First-principles data

Hf₂Nb₂MoC₅ (hafnium niobium molybdenum carbide) (R3̄m, #166) was studied in LDA, where its formation energy from the elements equals -0.70 eV atom⁻¹.